DFT results

Crystal	Space group	Case	Theory	Result
trisilicon tetranitride (Si3N4)	-	nitrogen recoil atom, β-Si3N4 structure, off the threefold axes, bonded to 3 Si, 182-atom cell at 0 K, kicked about 3° off [0001], 34° from pointing at a bonded neighbour, on a line that passes 0.1 Å from the N atom 2.9 Å ahead	r2SCAN molecular dynamics	largest single-atom E_kin excluding the struck atom, following a recoil of 11.9 eV 2.4 eV; largest single-atom E_kin excluding the struck atom, following a recoil of 14.3 eV 2.8 eV; largest single-atom E_kin excluding the struck atom, following a recoil of 17.2 eV 3.3 eV; largest single-atom E_kin excluding the struck atom, following a recoil of 18.8 eV 3.6 eV; largest single-atom E_kin excluding the struck atom, following a recoil of 20.6 eV 3.9 eV; largest single-atom E_kin excluding the struck atom, following a recoil of 24.8 eV 4.4 eV
magnesium monoxide (MgO)	Fm-3m	magnesium recoil atom, bonded to 6 O, 184-atom cell at 0 K, kicked along [-1 -0.15 0.14], 12° from pointing at a bonded neighbour, on a line that passes 0.4 Å from the O atom 2.0 Å ahead	r2SCAN molecular dynamics	largest single-atom E_kin excluding the struck atom, following a recoil of 11.9 eV 5.0 eV; largest single-atom E_kin excluding the struck atom, following a recoil of 17.2 eV 8.0 eV; largest single-atom E_kin excluding the struck atom, following a recoil of 24.8 eV 12.4 eV; largest single-atom E_kin excluding the struck atom, following a recoil of 35.7 eV 18.7 eV; largest single-atom E_kin excluding the struck atom, following a recoil of 42.8 eV 23.0 eV; largest single-atom E_kin excluding the struck atom, following a recoil of 51.4 eV 27.7 eV
elemental silicon (Si)	Fd-3m	silicon recoil atom, bonded to 4 Si, 144-atom cell at 0 K, kicked along [0.29 0 -1], 44° from pointing at a bonded neighbour, on a line that passes 1.4 Å from the Si atom 4.3 Å ahead	r2SCAN molecular dynamics	largest single-atom E_kin excluding the struck atom, following a recoil of 22.6 eV 5.9 eV; largest single-atom E_kin excluding the struck atom, following a recoil of 24.8 eV 6.7 eV